First-principles data

Within DFT-r2SCAN, orthorhombic Ca2GeO4 (Ama2, no. 40) (remark: doubtful: the result may have an error that comes from the set-up or the analysis) is found to have an average first-shell bond length around the Ca site of 2.434 Å.